At the DFT (r2SCAN) level, tetragonal Sr₂ScRh₄Sn₃ (space group P4̄m2) shows an absorption of a small sphere in water (400 to 700 nm) of 19 μm²/μm³ and an absorption of a small sphere in water (700 to 1350 nm) of 6.3 μm²/μm³.
At the DFT (r2SCAN) level, tetragonal BaIr₂GaB (space group I4mm) shows an absorption of a small sphere in water (400 to 700 nm) of 12 μm²/μm³ and an absorption of a small sphere in water (700 to 1350 nm) of 4.6 μm²/μm³.
According to DFT (r2SCAN), orthorhombic Sc₂NiS (space group Cmcm) has an absorption of a small sphere in water (400 to 700 nm) of 22 μm²/μm³ and an absorption of a small sphere in water (700 to 1350 nm) of 7.6 μm²/μm³.
According to DFT (r2SCAN), cubic MgIrPdGa (space group F4̄3m) has an absorption of a small sphere in water (400 to 700 nm) of 23 μm²/μm³ and an absorption of a small sphere in water (700 to 1350 nm) of 5.6 μm²/μm³.